Calculated properties

According to r²SCAN, the lead actinium tantalum oxide PbAcTaO₆ (space group P3̄1c, #163) has a calculated least direct gap with spin-orbit coupling of 2.56 eV. At the r²SCAN level, Zn5In (space group Cmmm) shows a nearest neighbours (Zn–Zn) of 2.68 Å and a nearest neighbours (Zn–In) of 2.85 Å. According to r²SCAN, the rubidium strontium platinum oxide Rb₃Sr₂PtO₆ (space group C2/m, #12) has an electron mass (along b) of 13 m_e and an electron mass (at 6° from a) of 23 m_e. According to r²SCAN, ZrTi₂Ga intermetallic (space group P4/mmm, #123) has a reflectance (450 nm) of 56 %, a reflectance (550 nm) of 55 %, a reflectance (633 nm) of 56 % and a reflectance (650 nm) of 55 %. At the r²SCAN+rVV10 shifted to the HSE06 gap level, platinum(II) sulfate (space group I222, #23) shows a refractive index at 589 nm (along a) of 1.86, a refractive index at 589 nm (along b) of 1.78 and a refractive index at 589 nm (along c) of 2.14. According to r²SCAN, AuZnSb2 (space group Cm) has a field gradient Vzz (Zn) of -7.71 ×10²¹ V/m², a field gradient's asymmetry (Zn) of 0.17, a quadrupole coupling size (Zn) of 22.7 MHz and a highest NQR line (Zn) of 6.79 MHz. At the r²SCAN level, the cesium sodium iridium hydride Cs₂NaIrH₆ (space group P3̄m1, #164) shows a bulk over shear modulus of 1.67, a longitudinal sound speed of 2.31 km/s, a transverse sound speed of 1.33 km/s, a mean sound speed of 1.48 km/s, a Debye temperature of 163 K and a minimum lattice thermal conductivity of 0.38 W/(m K). According to r²SCAN, Fe₃Ni intermetallic (space group P4/mmm, #123) has an interband ε2 (3 eV) of 14 and an interband ε2 (5 eV) of 5.7. At the r²SCAN+rVV10 level, the strontium thorium bromide SrThBr₆ (space group Pmma, #51) shows a gap slope with pressure of 38.7 meV/GPa, a calculated gap slope with log volume of -1.02 eV, a calculated least direct gap slope with log volume of -0.70 eV and a hydrostatic bulk modulus of 26.2 GPa. At the r²SCAN level, CoGeOSe (space group Pca21) shows a distance to the next valence band of its spin of 0.00 eV. At the r²SCAN level, Mg2MoCo5B2 (space group P4/mbm) shows a resistivity times mean free path along worst axis of 61.9 ×10⁻¹⁶ Ω m² and a spin polarisation of current of 24 %. At the r²SCAN+rVV10 level, the barium scandium bismuth sulfide BaSc₂Bi₂S (space group P4/mmm, #123) shows an absorption of a small sphere in water (400 to 700 nm) of 14 μm²/μm³ and an absorption of a small sphere in water (700 to 1350 nm) of 7.7 μm²/μm³. At the r²SCAN level, the nickel aluminum boride Ni₃AlB (space group P6₃/mmc, #194) shows a colour CIELAB (L*) of 67, a colour CIELAB (a*) of 9, a colour CIELAB (b*) of -5 and a colour CIELAB (C*) of 10. According to r²SCAN, Na3AlAs2 (space group Ibam) has a distance to the next valence band of 0.16 eV. According to r²SCAN, Ti₂CuGa intermetallic (space group P4/mmm, #123) has a mean Bader basin volume (Ti) of 11.5 Å³, a mean Bader basin volume (Cu) of 17.3 Å³ and a mean Bader basin volume (Ga) of 19.3 Å³. According to HSE, the thallium mercury plutonium selenide Tl₂HgPuSe₄ (space group P2/m, #10) (remark: HSE06 closes the semilocal gap, though in our runs on magnetic salts it nearly always widened so narrow a gap, so its electrons may have settled in another state) has a calculated band gap of 0.00 eV. At the r²SCAN level, Y₂PtCu intermetallic (space group Pmn2₁, #31) shows an elastic constant (C11) of 134 GPa, an elastic constant (C12) of 75.6 GPa, an elastic constant (C13) of 81.9 GPa, an elastic constant (C22) of 118 GPa, an elastic constant (C23) of 68.4 GPa and an elastic constant (C33) of 132 GPa. At the r²SCAN+rVV10 level, C₁₄H₁₇N₃O₂ (space group C2, #5) shows an electrons per atom (filled shells, N 2p) of 3.0 and a band centre from the valence band top (filled shells, N 2p) of -5.62 eV. According to r²SCAN, Cs₂TiH₄F₁₀ (space group P2₁/c, #14) has an energy above hull of 0.0 meV/atom, a cohesive energy of 4.10 eV/atom and a density of 3.33 g/cm³. According to r²SCAN, the lithium calcium arsenide Li₄CaAs₂ (space group R3̄m, #166) has a bulk over shear modulus of 1.14, a longitudinal sound speed of 5.62 km/s, a transverse sound speed of 3.57 km/s, a mean sound speed of 3.93 km/s, a Debye temperature of 447 K and a minimum lattice thermal conductivity of 1.0 W/(m K). According to r²SCAN, Y₂ZnInAl intermetallic (space group P2₁/m, #11) has a bulk modulus of 66 GPa. At the HSE level, CsPuBS₄ (space group P1̄, #2) shows a calculated band gap of 1.30 eV. According to r²SCAN+rVV10, FrCuPuS3 (space group Cmcm) has a mean Bader charge (Fr) of 0.83 e, a mean Bader charge (Cu) of 0.49 e, a mean Bader charge (Pu) of 1.90 e and a mean Bader charge (S) of -1.07 e. At the r²SCAN+rVV10 level, the strontium manganese antimonide SrMnSb₂ (space group P4/nmm, #129) shows an absorption of a small sphere in water (400 to 700 nm) of 17 μm²/μm³ and an absorption of a small sphere in water (700 to 1350 nm) of 9.4 μm²/μm³.